Simulation summary

LDA (VWN) gives tetragonal LaSc₂ZnN in P4/mmm, no. 123 a calculated Eg of 0.0 eV.

GGA-PBEsol gives tetragonal Ta₃Pd₂ in I4/mmm, no. 139 a calculated Eg of 0.0 eV.

DD-RSH-CAM gives Cs4Au2PBi in Amm2 (on the lattice of Cs4Ag2PBi) a calculated Eg of 1.7 eV.

mBEEF gives BaMn2NP in Cmcm (at 10 GPa) (remark: not the ground state) a calculated Eg of 0.0 eV.

AM05 predicts that triclinic In₅SnSb₂AsTe in P1, no. 1 has a calculated Eg of 0.0 eV.

optB88-vdW predicts that rhombohedral Na₃VSSe₃ in R3m, no. 160 (on the lattice of Ag3VSSe3) has a calculated Eg of 1.4 eV.

rev-vdW-DF2 gives tetragonal V₅Ru₃ in P4/mmm, no. 123 (+2.25% biaxial strain in the (001) plane) a calculated Eg of 0.0 eV.

GGA-PBEsol gives monoclinic SiGe₂P₄ in P2₁/m, no. 11 a calculated Eg of 0.0 eV.

DFT-LDA predicts that trigonal ordered Si₀.₅Sn₀.₅ in P3̄m1, no. 164 (remark: doubtful) has a calculated Eg of 0.2 eV.

HSE06+D3(BJ) gives monoclinic C₁₂Cl₈N₄S₂ in C2/m, no. 12 a calculated Eg of 1.0 eV.

GGA-PBEsol predicts that cubic TiCoFe₄ in F4̄3m, no. 216 has a calculated Eg of 0.0 eV.

r²SCAN gives tetragonal Hf₂Ir₂Co₂GaAl in P4̄m2, no. 115 (-2.4% biaxial strain in the (001) plane) a calculated Eg of 0.0 eV.

N12-SX predicts that MgCo2Sn in P4/mmm has a calculated Eg of 0.0 eV.

PBEsol+D3(BJ) gives an isolated sheet of tin(IV) sulfide (SnS₂) a calculated Eg of 1.5 eV.

HSE06@PBE predicts that tetragonal calcium cyanamide (CaCN₂) in I4̄2d, no. 122 has a calculated Eg of 4.8 eV.

GGA-PBEsol gives orthorhombic In₃AlP₂Sb₂ in Amm2, no. 38 (+2% uniaxial strain along [100]) a calculated Eg of 0.0 eV.

TASK gives C4H21NO6 in P21/m (at 2 GPa) a calculated Eg of 7.4 eV.

optB88-vdW gives trigonal Y₉In₃O₂ in P3̄m1, no. 164 (+5.4% shear strain between [11-20] and [1-100]) a calculated Eg of 0.0 eV.

AK13 gives orthorhombic InGa₅Al₂P₂As₆ in Fmm2, no. 42 (-3% biaxial strain in the (001) plane) a calculated Eg of 1.8 eV.

B3PW91 gives triclinic Pb₄H₆Cl₁₀Si₄ in P1̄, no. 2 a calculated Eg of 3.3 eV.

HSE predicts that orthorhombic Ti₂Pd₂GaSb in Ama2, no. 40 has a calculated Eg of 0.9 eV.

r²SCAN+D3(BJ) gives rhombohedral BiSb₃Te₃ in R3̄m, no. 166 a calculated Eg of 0.0 eV.

mBEEF predicts that LaAg7O12 in Im-3 has a calculated Eg of 0.0 eV.

TASK gives rhombohedral Sc₂In₂BN₅ in R3m, no. 160 a calculated Eg of 1.7 eV.

HSE predicts that monoclinic Li₂Al₂SeTe₃ in C2, no. 5 has a calculated Eg of 3.2 eV.

DFT-LDA gives orthorhombic HfZr₂Pd₄Ge₂Si₂ in Immm, no. 71 a calculated Eg of 0.0 eV.

r²SCAN predicts that RbAuF4 in P4/mmm has a calculated Eg of 0.0 eV.

rev-vdW-DF2 gives hexagonal RbAs₄N₃O₆ in P6/mmm, no. 191 (on the lattice of KAs4N3O6) a calculated Eg of 2.7 eV.

GGA-PBEsol gives cubic CoW in Pm3̄m, no. 221 (remark: not the ground state) a calculated Eg of 0.0 eV.

LAK gives triclinic Ga₃BPAs₂Sb in P1, no. 1 a calculated Eg of 1.0 eV.

DD-r²SCANH predicts that trigonal CaB₂F₈ in P3̄m1, no. 164 has a calculated Eg of 14.6 eV.

B3LYP predicts that trigonal Mg₃Hg₅S₇Se in P3m1, no. 156 has a calculated Eg of 0.9 eV.